First-principles data

Crystal, Space group, Case, Functional, Remark, Result
a-InGaZnO₄ model prepared by cooling at 3 K/ps, -, "Ga atom (bonded to 4 O; 2.44 Å from the defect) at interstitial H (charge -1; as a hydroxyl; nearest metals Ga at 2.4 Å, Ga at 2.4 Å, Zn at 2.6 Å, Ga at 3.2 Å and Ga at 3.3 Å)", LAK on r2SCAN geometries, "such values missed their lab check; a learned potential made the glass; it may ionize in a larger cell; metals trap two of the electrons, and in HSE06 such forms are almost never as stable as charge +1", quadrupole coupling C_Q of ⁷¹Ga 19.5 MHz
substitutional C at one Se site next to a vacant Se site in the same Se plane of freestanding single-layer 2H-MoSe₂, -, -, rev-vdW-DF2, not checked against measurements, formation energy when neutral (from graphite and solid Se) 5.78 eV
diffusion of the Si self-interstitial along the coincidence interface of Si-terminated NiSi2(111) with Ta-terminated WC-type TaN(0001), -, "matched at 7:12 surface cells, rotated by 10.9°, TaN strained by -1% and -1%", DFT (r2SCAN), this method missed its lab check; an idealized interface; a path might leave an antisite behind, migration barrier (along [-101]) 1.89 eV; migration barrier (along [1-21]) 1.89 eV
AlH(CH3)2 adsorbed on Al/Sc-terminated Al3Sc(111) precovered with 2.5 (MeCp) per nm², -, 2.03 nm² cell, rev-vdW-DF2, "this method missed its lab check on clean surfaces; the surface itself rearranges; the layer rearranges into a higher form than its reference, and a lower one may exist; may include a further rebuilding of the surface", adsorption energy (negative if bound) -1.23 eV
rutile GeO2, P42/mnm, "Al on Ge's site next to Ga on Ge's site, charge -1, spin 1/2, about Cs symmetry, nucleus: O with 2 Ge at 1.86 to 1.88 Å and 1 Al at 1.88 Å, 2.6 Å from the atom with the most spin, mean of 2 alike", PBEsol on HSE06 geometries, -, isotropic ¹⁷O hyperfine coupling a -2.68 MHz; axial ¹⁷O hyperfine coupling b (A∥ = a + 2b) -7.78 MHz; quadrupole coupling eQVzz/h of ¹⁷O 5.74 MHz; net spin on the atom (in its Voronoi cell) 0.047 electrons
gas-phase dissociative electron attachment e⁻ + SiBr(NMe2)2 → SiBr(NMe2) + NMe2⁻, -, -, CCSD(T)//ωB97X-D3(BJ), not checked against measurements, thermochemical threshold energy at 0 K 1.46 eV
"hydroxylated α-Al2O3(0001), with 15.3 bridging OH per nm²", -, "O atom (in a molecule with no bond to the surface; bonded to H and C; accepting an H bond from O, donating an H bond to O) of intact adsorbed 2,2,6,6-tetramethyl-3,5-heptanedione (enol), coverage 0.73 per nm²", r2SCAN+rVV10, -, bond length O-H 1.01 Å; bond length O-C 1.32 Å; hydrogen-bond length from H to its acceptor (accepted from O) 2.12 Å; hydrogen-bond length from H to its acceptor (donated to O) 1.62 Å; height above the adsorbate-free surface's top heavy atom 2.6 Å
Ge dangling bond (backed by three Si) with added OH near the interface of SiO2 on relaxed Si0.75Ge0.25(001), -, 0.6 Å from interface 2 on the Si₀.₇₅Ge₀.₂₅ side, HISS, "one site in one model; the site was built around H, so may be tight; a lower structure may be missing; not checked against measurements", "passivation reaction energy (negative if exothermic) exchanging atoms with O2 molecules and H2 molecules (Fermi level at mid-gap of Si0.75Ge0.25) -3.48 eV; passivation reaction energy (negative if exothermic) from H2O, releasing 1/2 H2 (Fermi level at mid-gap of Si0.75Ge0.25) -0.72 eV"
"fluorinated anatase TiO2(101), with 5.2 terminal F and 5.2 bridging F per nm², after adsorbing 3.4 HF per nm²", -, 1.16 nm² surface cell, r2SCAN+rVV10, "a rebuilt layer, which a real surface needn't reach; from a provisional projection", mean ICOHP of the intact back bonds to Ti before the modification (surface O bonded to 1 H of the added atoms) -3.98 eV; mean ICOHP of the intact back bonds to Ti after the modification (surface O bonded to 1 H of the added atoms) -3.87 eV
tetragonal P4mm PbZr₀.₅Ti₀.₅O₃(001) slab between two TiC(001) contacts held at the same potential, -, "16 cation planes thick, ending in (Zr,Ti)O2 below and PbO above, ordered alloy, rock-salt TiC strained to fit the film, abrupt single-domain model, polarized away from the top interface, planes counted from the interface that the polarization points away from", r2SCAN+rVV10, not checked against measurements; the electrode is strained by up to 7.7%, out-of-plane polar cation-anion offset in cation plane 13 0.40 Å; out-of-plane polar cation-anion offset in cation plane 14 0.29 Å; out-of-plane polar cation-anion offset in cation plane 15 0.46 Å; out-of-plane polar cation-anion offset in cation plane 16 0.17 Å
initially clean Au(111) after adsorption of 6.9 F atoms per nm², -, "removal of one surface atom as AuF3(g), 0.87 nm² surface cell", r2SCAN+rVV10, "not checked against measurements; a rebuilt layer, which a real surface needn't reach; an upper bound", "removal energy (at the easiest site found, with any ligands taken from the surface) 3.53 eV"
A-La₂O₃, -, "substitutional F impurity at the O site neighboring a substitutional Zr impurity at the La site, charge +1, spin 1/2, on the O site with 6 La at a mean 2.73 Å, about C1 symmetry, nucleus: La with 7 O at 2.37 to 2.97 Å, 3.57 Å from the atom with the most spin", r2SCAN on HSE06 geometries, hardly checked against measurements for such a metal; the isotropic part lacks core polarization, isotropic ¹³⁹La hyperfine coupling a -6.26 MHz; axial ¹³⁹La hyperfine coupling b (A∥ = a + 2b) 4.81 MHz
Co, No. 194, "close-packed steps, alternately of type A and type B, between (0001) terraces, stepped (011̄4) surface, unreconstructed, one-layer-high steps alternating between two types, terraces 4.2 Å wide, Co coordinated 11-fold within 2.92 Å", DFT (PBEsol), -, outward displacement from the bulk site (normal to the vicinal surface) 0.04 Å; mean change in its bond lengths from the bulk -0.4 %; centre of its occupied d states (relative to the Fermi level) -2.16 eV; atomic magnetic moment 1.58 μB
gas-phase dissociation BMe3(PMe3) → BMe2(PMe3) + CH3, -, -, B2GP-PLYP-D3(BJ)//ωB97X-D3(BJ), not checked against measurements, bond dissociation energy at 0 K 3.55 eV
elementary step AlF₂* + * → AlF* + F* on Rh(100), -, -, RPBE//rev-vdW-DF2, -, activation barrier from the adsorbed reactant 0.88 eV
β-Si₃N₄, -, "substitutional Hf impurity at the Si site neighboring a substitutional P impurity at the Si site, charge 0, spin 1/2, about C1 symmetry, nucleus: Si with 4 N at 1.73 to 1.74 Å, 4.61 Å from the atom with the most spin", hybrid DFT (HSE06), this charge is never the stable one; the isotropic part lacks core polarization, principal ²⁹Si hyperfine value (smallest in size) -58.2 MHz; principal ²⁹Si hyperfine value (middle in size) -58.5 MHz; principal ²⁹Si hyperfine value (largest in size) -70.1 MHz